r²SCAN predicts that PtAg2 (space group Fm-3m, no. 225) (remark: doubtful: differences from other cells or methods may come from unequal k-meshes, smearings or other settings) has an incompressibility of 106 GPa. SevenNet-0 (machine-learned potential) predicts that LiAgH2O2 (space group Pma2, no. 28) (remark: doubtful: it relaxed to a cell whose proportions differ from the given one's by over 8%) has an incompressibility of 29 GPa. GFN1-xTB (tight binding) gives B4SbAs2P (space group P-42m, no. 111) an incompressibility of 146 GPa. LDA predicts that Mg3ZnO4 (space group Pm-3m) has an incompressibility of 167 GPa. PET-OMAD-S (machine-learned potential) predicts that ordered GaP0.5As0.5 (space group P3m1, no. 156) (lattice parameters set to In2PAs values) has an incompressibility of 23 GPa. PET-OMat-S (machine-learned potential) gives WVN2 (space group P63/mmc, no. 194) an incompressibility of 362 GPa. PET-OMat-S (machine-learned potential) predicts that MnGeO3 (space group R3c, no. 161) has an incompressibility of 165 GPa. MACE-MPA-0 (machine-learned potential) predicts that RuCo2IrSi8 (space group Pmmm, no. 47) has an incompressibility of 169 GPa. GFN1-xTB (tight binding) predicts that Ga5AlP4As2 (space group Cm, no. 8) has an incompressibility of 65 GPa. PET-OMAD-S (machine-learned potential) predicts that K2TaVO6 (space group Fm-3m, no. 225) has an incompressibility of 186 GPa. MACE-MPA-0 (machine-learned potential) predicts that cubic BaZrO3 (space group Pm-3m) (at 4 GPa) has an incompressibility of 168 GPa. PET-OMat-S (machine-learned potential) predicts that TaWCN (space group P3m1) has an incompressibility of 352 GPa.